First-principles data

DD-r²SCANH gives substitutional oxygen on the hydrogen site (site 1 of 2) in CsMgH<sub>3</sub> (space group R-3m) (3.7% O) a calculated widest gap near the Fermi level of 3.375 eV, a calculated gap between filled and empty levels of 1.603 eV, a net spin moment of the cell of 1 μB and a largest spin moment on one atom of 0.698 μB.
Experiment gives undoped CrSi2 (C40, P6222) a band gap of 0.35 eV (single crystal). v2-sregTM gives Cd substituting for Si in C40 CrSi2 (space group P6222) (2.08% Cd) a calculated widest gap near the Fermi level of 0.407 eV and a calculated gap between filled and empty levels of 0.000 eV.
LDA predicts that Ag substituting for Sn in Sr3Sn2O7 (space group Cmcm) (1 in 8) has a calculated widest gap near the Fermi level of 1.391 eV and a calculated gap between filled and empty levels of 0.000 eV.
B3PW91 predicts that Ge<sub>4</sub>Si<sub>3</sub> (space group I-4m2) has a calculated widest gap near the Fermi level of 1.407 eV and a calculated gap between filled and empty levels of 1.407 eV.